Within r²SCAN on HSE06 geometries, C on Al's site next to C on Al's site in α-Al2O3 (space group R-3c) (charge +3, spin 1/2, about C1 symmetry) is found to have a net spin magnetization summed over all Al sites of -0.02 electrons, a net spin magnetization summed over all C sites of 0.00 electrons and a net spin magnetization summed over all O sites of 1.02 electrons.

Within HSE06 ΔSCF on r²SCAN+rVV10 geometries, a C atom (in C8H26N4Zr; bonded to 3 H and N; one of 8 alike) of reacted Zr(NMe2)4 (turned into C8H26N4Zr (with H2 from the slab, on O)) on (101)-oriented α-cristobalite SiO₂ with a single-silanol surface concentration of 4.9 × 10¹⁴ cm⁻² (coverage 0.61 × 10¹⁴ cm⁻²) (remark: not checked against measurements; other products may be lower) is found to have a C 1s core-level binding-energy shift relative to C bonded to 3 H and N in gaseous Zr(NMe2)4, averaged over 8 such atoms of 0.47 eV.

Iridium at the zirconium position (Ir_Zr) in monoclinic zirconium oxide (space group P2₁/c, monoclinic) (q = +2, S = 3/2, approximately C1 symmetry) was studied in DD-PBE0 on HSE06 geometries, where its net spin magnetization summed over all Ir sites equals 1.61 electrons, its net spin magnetization summed over all O sites equals 1.37 electrons and its net spin magnetization summed over all Zr sites equals 0.03 electrons.

Within r²SCAN+rVV10, the band of the N-C stretch of CH2 bonded to C and N (mixed with the N-C stretch of CH3 bonded to N; the higher in wavenumber of 2 such; 3 modes per cell) at the reacting site after the step Si-H* + Hf(NEtMe)4 → Si-Hf(NEtMe)3* + HNEtMe on H-terminated Si(100)-(2×1) (one H per dimer atom) (1.2 nm² supercell) (remark: not checked against measurements; the product may have lower forms) is found to have an out-of-plane IR intensity per cell of 21 km/mol.

Within HSE06 on r²SCAN+rVV10 geometries, antipolar orthorhombic (Pbca) HfO2 with Y on 6.25% of the cation sites and compensating vacancies on 1.56% of the O sites (clamped to the polar phase's (001) plane at +1% biaxial strain, in its own lowest orientation, one quasi-random Hf30Y2O63 cell) (remark: not checked against measurements) is found to have a highest occupied energy level vs. that of the ferroelectric Pca2_1 film, aligned on the anions of -0.11 eV and a conduction-band offset relative to the polar Pca21 film (anion-aligned) of 0.44 eV.

The fluorine-vacancy pair (F_O–V_O) in zircon-type ZrSiO₄ (q = +1) was studied in DFT (r2SCAN) (remark: such values missed their lab check; the frozen core may make Si's shifts 10 to 20% too large), where its initial-state Si 2p BE shift vs. pristine bulk (one atom, 0.9 Å from defect center) equals 0.42 eV.

Within r²SCAN ΔSCF, the carbon-indium pair (C_Ge–In_Ge) in diamond-cubic germanium (space group Fd3̄m, cubic) (at the measured lattice, charge -1, atom: C with 3 Ge at 2.05 to 2.06 Å and 1 In at 2.27 Å, part of the defect) (remark: such values missed their lab check; one k-point can split like atoms by about 0.3 eV) is found to have a ΔEB(C 1s) relative to C_Ge (q = 0) of -0.74 eV, an initial-state contribution to the C 1s core-level shift relative to substitutional C on the Ge site in charge state 0 of -0.78 eV and a final-state contribution to the C 1s core-level shift relative to C on the Ge site in charge state 0 of 0.04 eV.

the symmetric tilt boundary on the (112̄6) plane of hcp zirconium, rotation axis [11̄00] was studied in r²SCAN + Landauer transport (remark: this method missed its lab check; a lower structure may exist; may depend on the cell's size), where its resistance–area product (RA) equals 1.73 fΩ m², its average reflection probability R equals 50.1 % and its conductance per area from the Landauer formula equals 0.2894 ×10¹⁵ S/m².

gaseous Cr(CO)5(N2)⁺ (doublet, cation of: pentacarbonyl(dinitrogen)chromium) was studied in ωB97X-D3(BJ), where its zero point energy (ZPE) equals 1.335 eV.

The reaction Ga* + F* + HNMe2(g) → Ga(NMe2)* + HF(g) at a top Ga atom (originally bonded to 3 N and 3 F) on GaN(0001) with F:Ga(top) = 3:4 (surface unit cell of 1.40 nm²) was studied in RPBE//r²SCAN+rVV10 (remark: not checked against measurements; the polar slab has an unscreened field), where its reaction energy of ligand uptake equals 0.51 eV.

Within r²SCAN+rVV10, a single Zn adatom at a triangular-microfacet step edge (B step) on the (0001) face of Ti (remark: this method missed its lab check on metal adatoms) is found to have an adatom adsorption energy at the lower step edge, referenced to the isolated atom (negative if bound) of -2.242 eV.

A Zn atom (bonded to 4 O; 3.90 Å from the defect) at interstitial H (charge -1; as a hydroxyl; nearest metals Ga at 2.4 Å, Ga at 2.5 Å, In at 2.6 Å, Ga at 2.8 Å and In at 3.2 Å) in amorphous In-Ga-Zn-O (In:Ga:Zn = 2:3:1) was studied in DFT (r2SCAN) (remark: such values missed their lab check; a learned potential made the glass; the structure isn't a minimum in HSE06; metals trap two of the electrons, and in HSE06 such forms are almost never as stable as charge +1; the sign means little, as η is near 1), where its zinc-67 quadrupolar coupling C_Q equals 7.9 MHz and its EFG asymmetry parameter η equals 0.91.

Within r²SCAN+rVV10, the reaction Si-CH3 + CH3OH → Si-OCH3 + CH4 of one molecule with one Si-CH3 bond in organosilicate glass (SiCOH) with one methyl group to each Si (modelled as Si22C22O33H66) (at one 1.84 Å bond picked as typical, with the attacked Si bonded to 3 O and 1 C, and the leaving C to 3 H and 1 Si at angles of 110°, 111° and 113° to the bond, at the transition state) (remark: the glass is a bond-switching model) is found to have an imaginary normal-mode frequency with the remainder of the glass matrix immobilized of 1011 cm^-1, a Si(attacked)–C(leaving) distance of 2.24 Å, a r(Si_attacked–O_molecule) of 1.84 Å, a d(O_molecule–H_transferred) of 1.15 Å and a distance between the leaving C and the transferred H of 1.43 Å.

Within HSE06 ΔSCF on r²SCAN+rVV10 geometries, a C atom (in C8H26N4Zr; bonded to 3 H and N; one of 8 alike) of reacted Zr(NMe2)4 (turned into C8H26N4Zr (with H2 from the slab, on O)) on 4H-SiC(0001) surface with one OH bonded to each topmost Si atom (coverage 1.02 × 10¹⁴ cm⁻²) (remark: not checked against measurements; an idealized termination; other products may be lower) is found to have a C 1s core-level binding-energy shift relative to C bonded to 3 H and N in gaseous Zr(NMe2)4, averaged over 8 such atoms of -0.51 eV.

a substitutional silicon defect (Si_C) near the SiO₂-on-SiC interface (4H polytype, (11̄00) plane) (layer: amorphous SiO₂, distance from interface 2: 0.2 Å, bonded atoms: 1 O + 3 Si) was studied in DFT (r2SCAN) (remark: one site in one model; one charge is only metastable; its depth differs with its charge; the same calculation in HSE06 missed its lab check), where its (+2/+1) charge transition level above the VBM of 4H-SiC equals -0.25 eV.

Within r²SCAN+rVV10, CoCp(CO)2 adsorbed on aminated monoclinic HfO2(001), with 3.8 bridging NH2 and 3.8 bridging OH per nm² (coverage 0.95 per nm², intact) (remark: the surface is metastable, as it has a lower form; at best metastable, as a reacted form is lower in r2SCAN+rVV10) is found to have a surface deformation energy of 0.05 eV, a ΔE_def of the adsorbate of 0.01 eV, an interaction energy of the strained adsorbate and surface in the distortion/interaction analysis of -0.80 eV and an E_ads,nl (nonlocal dispersion part of the adsorption energy) of -0.46 eV.

the carbon-containing Σ = 3 (112)[11̄0] symmetrical tilt boundary in face-centred cubic Ir (1.38 solute atoms/nm²) was studied in DFT-PBEsol (remark: the same calculation in r2SCAN missed its lab check), where its solute segregation energy from its most stable site in bulk Ir to the most favourable segregation site (negative for exothermic segregation) equals -1.12 eV.

V_Ge near the SiO₂/Si₀.₇₅Ge₀.₂₅(110) interface with Si₀.₇₅Ge₀.₂₅ coherently strained to Si (d = 4.8 Å into Si₀.₇₅Ge₀.₂₅, interface 1, 1 Ge + 3 Si neighbours bonded to the site, EF at VBM of Si₀.₇₅Ge₀.₂₅, Ge reference) was studied in HISS (remark: one site in one model; not checked against measurements), where its formation energy, charge state +1 equals 4.12 eV and its formation energy, charge state -2 equals 5.55 eV.

Within r²SCAN + T-matrix, Na on Al's site in wurtzite AlN (space group P63mc) (charge -2) (remark: not checked against measurements; the defect's scattering is probably a little low; a charged defect's resonance can depend on the cell's size) is found to have a lowest resonance frequency in phonon scattering from the phase shifts, including broad resonances of 5.5 THz.

the gas-phase dissociative electron attachment e⁻ + Ta(CH2SiMe3)Cl4 → Ta(CH2SiMe3)Cl3⁻ + Cl was studied in r²SCAN-D4//ωB97X-D3(BJ) (remark: not checked against measurements; a ground state's spin is unsure), where its thermodynamic threshold energy at 0 K equals 2.69 eV.

Within transition-state theory with Eckart tunneling on r²SCAN-D4//ωB97X-D3(BJ), the gas-phase ligand exchange Rh(hfac)(CO)2 + SiH(CH3)3 → RhH(CO)2 + Si(CH3)3(OC(CF3)(CHC(CF3)(O))) (hfac: hexafluoroacetylacetonate) (remark: not checked against measurements) is found to have a log10 of the high-pressure-limit rate constant (cm³ molecule⁻¹ s⁻¹) at 100 °C of -29.5, a log10 of the high-pressure-limit rate constant (cm³ molecule⁻¹ s⁻¹) at 200 °C of -26.5, a log10 of the high-pressure-limit rate constant (cm³ molecule⁻¹ s⁻¹) at 300 °C of -24.5 and a log10 of the high-pressure-limit rate constant (cm³ molecule⁻¹ s⁻¹) at 400 °C of -23.2.

Within hybrid DFT (HSE06), monoclinic (P21/c) HfO2 with La on 12.5% of the cation sites and compensating vacancies on 3.12% of the O sites, with the dopants filling adjacent cation planes in turn, normal to the polar phase's b axis (stress-free, Hf28La4O62 cell) (remark: not checked against measurements) is found to have a calculated band-gap energy (counting any defect levels) of 5.06 eV.

β-Si₃N₄(101̄0) with surface densities of 4.5 NH₂/nm² and 4.5 NH/nm² (surface unit cell of 1.32 nm²) was studied in r²SCAN+rVV10, where its HOMO level of the slab's upper half relative to vacuum equals -4.79 eV and its E_LUMO − E_vac for the upper half of the slab equals -0.71 eV.

A W atom (in C5O5W; bonded to 5 C, and to 2 Pd of the surface) of reacted W(CO)6 (split into C5O5W (on Pd) and CO (on Pd)) on adsorbate-free Pd(111) (coverage 0.95 × 10¹⁴ cm⁻²) was studied in PBEsol ΔSCF on r²SCAN+rVV10 geometries (remark: its lab check passed, but had no case like this; its calibration, in a metal, may not carry over; other products may be lower; less sure for a transition metal in a compound), where its W 4f7/2 core-level binding energy relative to EF (calibrated against one experimental peak) equals 31.02 eV.